According to LAK, C (Fd-3m) (remark: without LO-TO splitting) has a highest Γ-point phonon frequency of 1339 cm^-1. In experiments on C (Fd-3m), the highest zone-centre phonon is 1332 cm⁻¹ (diamond, single crystal, T2g, Raman).